DFT results

DFT-HSE06 gives a (100)-oriented InGa4As4Sb surface [Imm2] (8.3 Å thick) a surface energy σ of 0.57 J/m2. MACE-MPA-0+D3(BJ) (machine-learned potential) predicts that a (100)-oriented MgAg2SiS4 surface [I-42m] (5.5 Å thick) has a surface energy σ of 0.54 J/m2. DFT-PBEsol predicts that a (100)-oriented Ca4PbTe5 surface [I4/mmm] (9.0 Å thick) has a surface energy σ of 0.58 J/m2. DFT-PBEsol predicts that a (001)-oriented CoTi2S4 surface [C2/m] (15.3 Å thick) has a surface energy σ of 1.73 J/m2.